TcZr$_{2}$Y$_{2}$H$_{6}$ (I4/mmm, No. 139) by linear response in r2SCAN => electron-phonon coupling strength 0.24
L12 Ir$_{3}$Ti by linear response in PBEsol => electron-phonon coupling strength 0.40